Computed values

compound	case	theory	remark	result
bare TiN(100)	tricarbonyl(trimethylenemethane)ruthenium adsorbed on a full inhibitor layer of bis(dimethylamino)dimethylsilane (bound by SiMe2(NMe2)2 → SiC4H12N* + C2H6N*; 1.1 per nm²), less one molecule per cell,, 1.78 nm² cell	r2SCAN+rVV10	its electronic state is in doubt; the adsorbed precursor has a lower state, perhaps behind a barrier	shortest distance from the molecule's O to the surface's Ti 2.45 Å; height of the precursor's Ru above the undisturbed layer's top heavy atom 1.1 Å; net Bader charge of the adsorbed molecule -0.17 e
bare C54 TiSi₂(001) surface	tricarbonyl(trimethylenemethane)ruthenium adsorbed on a full inhibitor layer of trimethoxy(propyl)silane (bound by Si(nPr)(OMe)3 → SiC5H13O2* + CH3O*; 1.3 per nm²), 1.57 nm² supercell	r2SCAN+rVV10	the slab has a lower form	shortest distance from the molecule's O to the surface's Ti 2.20 Å; height of the precursor's Ru above the undisturbed layer's top heavy atom 1.1 Å